Al(N(CH3)2)2(iPr-amd) adsorbed on Al/Cu-terminated θ-CuAl2(101), iPr-amd: N,N'-diisopropylacetamidinate
functional: rev-vdW-DF2
shortest bond from adsorbate Al to surface Cu: 2.73 Å
shortest bond from adsorbate Al to surface Al: 2.97 Å
shortest bond from adsorbate N to surface Al: 1.99 Å
Al-C bond length within the adsorbate: 2.42 Å
longest C-C bond length within the adsorbate: 1.54 Å
longest Al-N bond length within the adsorbate: 2.06 Å